Simulation summary

PBEsol on HSE06 geometries run on InGaZnO4 (P2/m, monoclinic), Li_Zn-Si_Ga associate, Ga and Zn ordered in rows, charge +1, spin 1/2, about C1 symmetry, nucleus: In with 6 O at 2.15 to 2.25 Å, 3.11 Å from the atom with the most spin finished: quadrupole coupling eQVzz/h of ¹¹⁵In = 196 MHz, net spin on the atom (in its Voronoi cell) = -0.002 electrons
DD-PBE0 on HSE06 geometries run on bixbyite In2O3 (Ia-3), Ca on In's site, charge 0, spin 1/2, on the In site with 6 O at a mean 2.18 Å, about C1 symmetry, nucleus: In with 6 O at 2.12 to 2.24 Å, 2.23 Å from the atom with the most spin (remark: a lower, rearranged state exists) finished: quadrupole coupling eQVzz/h of ¹¹⁵In = 183 MHz, net spin on the atom (in its Voronoi cell) = -0.007 electrons